Simulation summary

Crystal, Space group, System, Theory, WF [eV], observed
HfNi2Si2, P4/nmm, "(100) surface, 5.5 Å film", HSE, 4.61, -
Nb(1 1 1) surface, "Fd-3m, cubic", 11.0 Å slab, HSE, 4.17, "Nb (bcc, Im-3m): work function 4.36 eV (single crystal, (111) face)"